First-principles data

formula	space group	measured	functional	result
orthorhombic CsPrGaPS2	No. 63	-	r2SCAN+rVV10	mass per unit volume 4.09 g/cm³; energy above the convex hull of competing phases 140 meV/atom
orthorhombic Fe2Ir3Sn	No. 65	-	r2SCAN	mass per unit volume 15.31 g/cm³; energy above the convex hull of competing phases 87 meV/atom; cohesive energy per atom 5.79 eV atom⁻¹; DOS at the Fermi level 0.42 per eV per atom
In2S3	R-3m	In2S3 (I41/amd): cohesive energy 3.45 eV per atom (heats of formation); In2S3 (β, I41/amd): density 4.63 g/cm³ (300 K)	r2SCAN+rVV10	mass per unit volume 4.83 g/cm³; cohesive energy per atom 3.64 eV atom⁻¹
trigonal AlHf4N5	No. 156	-	r2SCAN	mass per unit volume 11.67 g/cm³; energy above the convex hull of competing phases 166 meV/atom; cohesive energy per atom 6.99 eV atom⁻¹; DOS at the Fermi level 0.26 per eV per atom